Computed values

Crystal	System	Method	Remark	Minimum C-N bond distance at the defect site [Å]	Interatomic distance d_N–N from the defect N, averaged over 2 adjacent N atoms [Å]	Total magnetic moment (spin contribution) [Bohr magnetons]
h-boron nitride	(C_B–N_B) defect complex, q = -1, C1, experimental lattice constants	r2SCAN	the structure may be metastable in r2SCAN	1.283	1.456	0